{"formula": "MgFeGeVO6", "sg": "P1", "xc": "r2SCAN+U", "shear modulus G [GPa]": 83, "modulus of elasticity [GPa]": 216}
{"formula": "potassium sodium technetium oxide (KNaTc2O6)", "sg": "P4/mmm", "xc": "r²SCAN", "shear modulus G [GPa]": 112, "modulus of elasticity [GPa]": 284}
{"formula": "MgCO3·5H2O", "sg": "P-1", "xc": "r2SCAN+rVV10", "shear modulus G [GPa]": 18, "modulus of elasticity [GPa]": 47}
{"formula": "Ag2BiIO6", "sg": "R3", "xc": "r2SCAN+rVV10", "shear modulus G [GPa]": 12, "modulus of elasticity [GPa]": 33}
{"formula": "Mn9Te2Cl16", "sg": "Pnnm", "xc": "r2SCAN+rVV10", "shear modulus G [GPa]": 21, "modulus of elasticity [GPa]": 55}
{"formula": "rhodium vanadium oxide (RhVO4)", "sg": "P-1", "xc": "r²SCAN", "shear modulus G [GPa]": 97.3, "modulus of elasticity [GPa]": 252}
{"formula": "tantalum vanadium carbide (TaVC2)", "sg": "R-3m", "case": "NM calculation", "xc": "r²SCAN", "shear modulus G [GPa]": 231, "modulus of elasticity [GPa]": 558}
{"formula": "nickel platinum copper germanide (NiPt2CuGe4)", "sg": "P2/m", "xc": "r2SCAN+rVV10", "shear modulus G [GPa]": 53.2, "modulus of elasticity [GPa]": 143}